Calculated properties

When SnSi₆C₇ [R3m] ([11-20] axis strained by +3%, remaining dimensions unchanged) is calculated with PET-MAD-S 1.6 (machine-learned potential), the strain energy per atom is 12.62 meV/atom and the applied uniaxial stress (σ > 0 for tension) is 11.89 GPa. When TiMoN₂ [Pmm2] is calculated with DFT-LDA, the V/N is 9.4 A^3/atom. We ran PBE+U on Zn₄V₂O₉ [P-3c1] and found that its lattice parameter a is 5.145 angstrom and its cell length c is 13.86 angstrom. We ran HSE on AuBiS2 [P3m1] and found that its calculated E_g is 0.00 eV. When Au₄Ag [C2/m] ([010] axis strained by +1.5%, remaining dimensions unchanged) is calculated with GGA-PBE, the calculated E_g is 0.00 eV. We ran SevenNet-l3i5 (machine-learned potential) on cadmium tin diarsenide [P-4m2] and found that its polycrystalline shear modulus in the Voigt-Reuss-Hill approximation is 16.42 GPa, its Hill-averaged Young's modulus is 44.19 GPa, its energy relative to the I-42d phase is 7.01 meV/atom, its Poisson's ratio from the Hill-averaged bulk and shear moduli is 0.346, its polycrystalline longitudinal elastic wave velocity v_l is 3.607 km/s and its v_t (polycrystal) is 1.752 km/s. Measurements on CdSnAs2 (I-42d) find a Young's modulus of 75.3 GPa and a transverse speed of sound of 2.06 km/s. When TiGeSi2N4O2 [P1] (+1% uniaxial strain along [010]) is calculated with GGA-PBE, the V/N is 13.9 A^3/atom. When an isolated sheet of BiSbI₆ (ε_biax = +1.6% in plane) is calculated with r²SCAN, the softest optical mode frequency at q = 0 (negative if unstable) is 28.30 1/cm.